Calculated properties

PET-OMat-S (machine-learned potential) predicts that GaCo2V (space group P4/mmm) (P4/mmm ordering, 33% unlike pairs) has an energy relative to the Fm-3m order of 73.62 meV/atom.
HSE06+D3 gives PICl6 (space group P-42_1m) (at 4 GPa) a volume of 25 Å³ per atom.
HSE06+BSE gives GaAgS2 (space group R3m) (using the AgAlS2 cell parameters) a median energy of the optical transitions of 5.181 eV.
LDA (VWN) predicts that ordered InSe0.5S0.5 (space group P-3m1) has a calculated smallest direct gap of 0.400 eV.
DFT (PBEsol) gives HfSn3O8 (space group Cmmm) a longest distance from Hf to its first shell of neighbours of 2.072 Å.
hybrid DFT (HSE06) predicts that VKBr6 (space group F-43m) has a formation energy of -1.0 eV per atom.
DFT (PBEsol) predicts that Tl3AsS3 (space group R3m) (-0.8% biaxial strain in the (0001) plane) has a strain normal to the (0001) plane of 0.935 %.
PET-OMat-S (machine-learned potential) gives MgCd3Zn2Se6 (space group Cm) (-1.5% biaxial strain in the (001) plane, other dimensions held) an energy relative to the unstrained cell of 4.191 meV/atom and a mean in-plane stress, positive in tension of -1.696 GPa.